## GaN, lithium incorporated on the gallium sublattice next to zinc incorporated on the gallium sublattice (LiGa–ZnGa), charge -1, spin 1, about Cs symmetry, nucleus: Ga with 4 N at 1.92 to 1.95 Å, 1.95 Å from the atom with the most spin
HSE06 results
⁶⁹Ga quadrupole coupling constant: 13.5 MHz
EFG asymmetry (Vxx − Vyy)/Vzz: 0.55
atomic spin population (Voronoi partitioning): -0.004 electrons
s-projected spin magnetization within the atom's PAW sphere: -0.005 electrons
Np↑ − Np↓ in the atom's PAW sphere: -0.011 electrons
integrated d spin density inside the atomic PAW sphere: 0.010 electrons

## beta-Ga2O3 (space group #12), fluorine incorporated on the oxygen sublattice next to titanium incorporated on the gallium sublattice (FO–TiGa), charge +1, spin 1/2, on the O site with 3 Ga at a mean 1.91 Å and the Ga site with 6 O at a mean 2.00 Å, about C1 symmetry, nucleus: Ga with 4 O at 1.82 to 1.87 Å, 3.39 Å from the atom with the most spin
PBEsol on HSE06 geometries results
⁶⁹Ga quadrupole coupling constant: 16.7 MHz
atomic spin population (Voronoi partitioning): 0.002 electrons